{"formula": "Ag5HF4", "sg": "R-3m, #166", "xc": "r²SCAN", "ΔH_f [eV atom⁻¹]": -0.90}